compound, symmetry, system, functional, theoretical band gap [eV]
SnLiMg, F-43m, -, MS2, 0.00
LiAlO2, P41212, +0.8% biaxial strain in the (001) plane, PBE0@PBE, 7.14